First-principles data

| formula | system | method | remark | result |
|---|---|---|---|---|
| pristine (100) surface of TiN | reaction [C4H11O3Si]* + Ru(tmm)(CO)3 → [C4H11O3Si]Ru(tmm)(CO)2* + CO (Ru(tmm)(CO)3 = tricarbonyl(trimethylenemethane)ruthenium) at a full inhibitor layer of butyltrihydroxysilane (bound by Si(nBu)(OH)3 → SiC4H11O3* + ½ H2; 5.6 per nm²), 1.78 nm² surface unit cell, gas-phase pressure of 10 Pa | transition-state theory on optB88-vdW//r²SCAN+rVV10 | not checked against measurements; from a constrained structure, not a true saddle; its electronic state is in doubt; with estimated vibrations | Arrhenius Ea of the reaction from the adsorbed state at 250 °C 8.22 eV; log10(k/s⁻¹) from the adsorbed state at 250 °C -67.8 |
| a-SiO₂ slab with 4.1 surface OH per nm² | reaction O-H* + Hf(NMe2)4 → O-Hf(NMe2)3* + HNMe2 (Hf(NMe2)4 = tetrakis(dimethylamido)hafnium) at a full inhibitor layer of acetic acid (bound by AcOH + OH* → C2H3O2* + H2O; 3.4 per nm²), less one molecule per cell,, 1.45 nm² surface unit cell, gas-phase pressure of 10 Pa | transition-state theory on HSE06-D3(BJ)//r²SCAN+rVV10 | not checked against measurements; from a constrained structure, not a true saddle; one patch of a glass that a learned potential made; the slab has a lower form; with estimated vibrations | Arrhenius Ea of the reaction from the adsorbed state at 250 °C 0.08 eV; log10(k/s⁻¹) from the adsorbed state at 250 °C 12.4; log10(k_rev/s⁻¹) at 250 °C -1.1; log10 of the reactive uptake coefficient at 250 °C -2.4 |